DFT results

crystal  space group  system  functional  remark  result
BaGe₂P₂  C2/m  -  rVV10  doubtful: differences from other cells or methods may come from unequal k-meshes, smearings or other settings  highest zone-center phonon frequency of the computed cell 286.4 cm⁻¹
WTa  Fd-3m  -  HSE06  -  calculated band-gap energy 0.00 eV
Cd₂ZnC₃N₆  C2/m  -  r2SCAN+D3(BJ)-ATM  -  volume per atom 12.2 Å^3/atom
CuPtTi  P-6m2  -  PET-OMAD-S (machine-learned potential)  -  shear modulus (VRH average) 43.62 GPa; VRH-averaged elastic modulus E 121.4 GPa; elastic constant C11 294.1 GPa; elastic constant C12 204.1 GPa; elastic constant C13 91.41 GPa; elastic constant C33 321.3 GPa
VNbF₆  I4/mmm  -  PBEsol  -  density of states within about 0.4 eV of the Fermi energy 0.522 states/eV per atom; highest spin magnetic moment among all atomic sites 1.983 μ_B
Cd₃PBr₂Cl  Pm  -  PBEsol  -  wavenumber of the lowest-lying optical phonon at the Brillouin zone centre (negative if imaginary) 25.59 cm⁻¹
BiLaRb₂Te₄  P2/m  -  vdW-DF3-opt1  -  volume per atom 38.6 Å^3/atom
zinc telluride  I4/m  -  Stillinger-Weber (force field)  -  highest zone-center phonon frequency of the computed cell 283.6 cm⁻¹
monoclinic aluminum niobate  -  -  HSE12s  -  calculated band-gap energy 5.35 eV
ZnGaAlO4  I-4  -  HSE06  -  calculated band-gap energy 4.50 eV
Mg2SiGeP4  I-4  -  r²SCAN  -  formation enthalpy -0.46 eV per atom
Pd2Tl3  P-3m1  -  r2SCAN+D3(BJ)  -  volume per atom 21.8 Å^3/atom
Mg2CdHgTe4  I-4  -  SevenNet-0 (machine-learned potential)  -  volume per atom 35.6 Å^3/atom
Pt₂Ta  Cmcm  -0.75% uniaxial strain along [100]  r²SCAN  without LO-TO splitting  highest-frequency Γ mode without LO–TO splitting 184 cm⁻¹
Al₄V₄Nb₃Ta  Pmm2  -  PET-MAD-S 1.6 (machine-learned potential)  without LO-TO splitting  highest-frequency Γ mode without LO–TO splitting 516 cm⁻¹
B3N2As  C222  -  evGW@r2SCAN  -  calculated band-gap energy 1.98 eV